* C4H15B11Br6Sn (P-1): HSE06+D3 calculated band gap 4.90 eV
* C2 Hf1 Mo3 N2 (C2/m): HSE06 calculated band gap 0.00 eV
* Mo6 Nb5 Ta1 (Immm), -3% (100) biaxial strain: r²SCAN calculated band gap 0.00 eV
* 21H-SiC (P3m1), +3% biaxial strain in the (0001) plane: LDA calculated band gap 1.41 eV; vs experiment: unstrained SiC (2H, P63mc): band gap = 3.2 eV